Calculated properties

Compound; Space group; System; Functional; Result
monoclinic SnPt2Se6; C2/m; two-dimensional crystal, 2 ML; PBE+D3(BJ); ionisation energy 5.34 eV
Fe6Co5Ni; Cmmm; (010) surface, 11.9 Å film; DFT-r2SCAN; "avg. NN distance rNN 2.414 angstrom; film thickness measured between the outermost atomic centers 10.12 angstrom; minimum nearest-neighbour distance 2.340 angstrom"